First-principles data

LAK on r2SCAN geometries predicts that an O atom (neighbours Zn at 1.99 Å (which has 5 O), In at 2.15 Å (6 O), In at 2.16 Å (5 O); 3.19 Å from the defect) at an O vacancy holding one H (charge 0; as H on metal; the missing O was bonded to 1 In, 1 Ga and 2 Zn; nearest metals In at 2.0 Å, In at 2.0 Å, Zn at 2.1 Å, Ga at 2.6 Å and Zn at 3.3 Å) in amorphous 1:1:2 indium-gallium-zinc oxide (remark: not checked against measurements; a learned potential made the glass; it may ionize in a larger cell; this form is never the stable one in HSE06) has a ¹⁷O Fermi contact term of -45.6 MHz, a smallest-magnitude principal component of the oxygen-17 hyperfine interaction of -38.4 MHz, a ¹⁷O hyperfine principal value (intermediate in magnitude) of -38.6 MHz and a ¹⁷O HFC tensor principal value of greatest magnitude of -59.7 MHz. transition-state theory on rev-vdW-DF2//r2SCAN+rVV10 gives bis(ethylcyclopentadienyl)ruthenium adsorbed on a full inhibitor layer of pyridine (bound by pyridine → C5H4N* + ½ H2; 4.7 per nm²), less one molecule per cell, on bare W(110) (1.48 nm² cell, gas at 10 Pa) (remark: not checked against measurements; with estimated vibrations) a log₁₀ of the equilibrium fractional surface coverage of the undissociated molecule at 250 °C, reactions excluded of -4.7. r²SCAN predicts that an O vacancy holding one H in amorphous In-Ga oxide (In:Ga = 3:1) (charge +1, with H bonded to In at 1.88 Å, In at 2.16 Å, In at 2.44 Å, and 2.55 Å from the nearest O) (remark: a learned potential made the glass; this method's wavenumbers just missed their lab check) has a highest harmonic wavenumber of H of 1300 1/cm and a Bader atomic charge of H of -0.48 e. rev-vdW-DF2 gives Ni in place of one Al atom in the top plane of the Al-terminated γ-TiAl(110) surface (indices of the four-atom cell) (remark: this method missed its lab check on pure metals) a substitutional formation energy referenced to ferromagnetic solid Ni and to solid Al of 0.35 eV and a seg. energy (ref. like site at depth 5.5 Å, negative favors this site) of 0.00 eV. ωB97X-D3(BJ) gives gaseous CH2FCHF⁺ (singlet, cation of: 1,2-difluoroethyl radical) a lowest net atomic charge on F from Hirshfeld population analysis of -0.03 e, a most positive Hirshfeld charge on a single F atom of 0.14 e, a total Hirshfeld charge of the CH moiety of 0.52 e and a total Hirshfeld charge of the CH2 moiety of 0.37 e. r2SCAN+rVV10 gives the reaction O-H* + Si(OEt)4 → O-Si(OEt)3* + EtOH (first ligand exchange) on hydroxylated monoclinic HfO2(-111) with 2.3 terminal and 2.3 bridging OH/nm² (1.31 nm² supercell) a Bader charge of the reacting Si atom at the transition state of 3.33 e. B2GP-PLYP-D3(BJ)//ωB97X-D3(BJ) gives the gas-phase dissociation ZnEt2(NCMe) → ZnEt(NCMe) + C2H5 (NCMe: acetonitrile) (remark: not checked against measurements) a bond cleavage energy at 0 K of 2.87 eV. rev-vdW-DF2 predicts that the reaction AlH2(Me-amd)* → AlH(Me-amd)* + H* on Al/Ni-terminated NiAl(110) (Me-amd: N,N'-dimethylacetamidinate) has an Al-H bond length in the transition state (breaking bond) of 2.33 Å, a magnitude of the imaginary frequency at the transition state in the rigid-slab approximation of 292 1/cm, a net QTAIM charge on the adsorbate in the transition state of 0.40 e and an E_ZPE(TS) − E_ZPE(IS) of -0.04 eV. HISS predicts that oxygen vacancy near the a-HfO2/a-In2O3 interface (1.6 Å into the amorphous In2O3 from interface 2, total charge +1, reaction: H in the O vacancy → the vacancy + H on a nearby anion) (remark: one path at one site in one model; an end point may not be fully relaxed; the products have a lower arrangement; not checked against measurements) has a barrier height for the reverse reaction of 0.51 eV and a ΔE_rxn of 0.48 eV. CCSD(T)//ωB97X-D3(BJ) gives the gas-phase dissociative ionization e⁻ + SiH(vinyl) → Si(vinyl)⁺ + H + 2 e⁻ (remark: not checked against measurements) a thermodynamic threshold (T = 0 K) of 10.04 eV. r²SCAN gives a substitutional Pb impurity at the Ga site in GaN (most stable geometry for each charge state) (remark: not checked against measurements) a lowest principal elastic dipole moment at charge +1 and EF = Ev (positive sign: defect expands the lattice) of 11.1 eV, a middle eigenvalue of the elastic dipole tensor, charge state +1, EF at the valence band maximum (positive for lattice expansion) of 14.2 eV and a P1 in the +1 charge state for EF = Ev (elastic dipole principal values ordered P1 ≥ P2 ≥ P3, positive for dilatation of the crystal) of 14.2 eV. ωB97X-D3(BJ) predicts that gaseous CH2FCl⁺ (doublet, cation of: chlorofluoromethane) has a C–H distance (center to ligand) of 1.117 Å, a r(C-F) of 1.308 Å, a r(C-Cl) of 1.737 Å, a Cl–C–F angle of 114 deg, a Cl–C–H angle of 105 deg and a F–C–H angle of 113 deg. r²SCAN predicts that an In atom (bonded to 6 O; 3.55 Å from the defect) at interstitial H (charge -1; as H on metal; nearest metals Zn at 1.6 Å, Ga at 1.7 Å, Zn at 3.0 Å, Zn at 3.2 Å and Ga at 3.3 Å) in InGaZnO4 (amorphous) (remark: not checked against measurements; a learned potential made the glass; usually not the lowest form at this charge; without the cell's charged background, about 0.2 eV higher per unit of positive charge; with the core hole its sign may differ) has an In 1s binding energy shift without final-state effects, relative to the In average in the defect-free film of -0.20 eV and a change in the atom's initial-state In 1s binding energy on introducing the defect of -0.01 eV. ωB97M-V//ωB97X-D3(BJ) predicts that the gas-phase DEA reaction FeO(OH) + e⁻ → Fe(OH)⁻ + O (remark: not checked against measurements; unsure, as CCSD(T) disagrees; a ground state's spin is unsure) has a thermodynamic threshold (T = 0 K) of 3.05 eV. RPBE gives the (-1 5 -4)/(-1 2 -1) asymmetric tilt boundary of fcc iridium with a 19.1° rotation around the common [111] axis (remark: not checked against measurements) an interfacial energy of the grain boundary of 1.81 J m⁻². rev-vdW-DF2 gives SiHF3* -> SiHF2* + F* on δ-Ni2Si(100) with Ni termination, in the b < a < c setting (remark: not checked against measurements) a reaction energy with each species adsorbed separately of 0.21 eV.